First-principles data

r2SCAN+rVV10 run on single H atom adsorbed on monolayer MoS2 finished: distance to the nearest S atom (at the easiest hop's saddle) = 1.71 Å, height above the clean surface's outermost atom (at the easiest hop's saddle) = 0.84 Å, Bader charge (at the easiest hop's saddle) = 0.11 e, magnitude of its Hirshfeld spin moment (at the easiest hop's saddle) = 0.14 μB